Simulation summary

1. Rh(C2H4)2(acac) adsorbed on Rh(211) precovered with 5.6 Al per nm², 1.78 nm² cell, acac: acetylacetonate: rev-vdW-DF2 (remark: it may split as it lands) length of the Rh–O bond in the adsorbed state 2.25 angstrom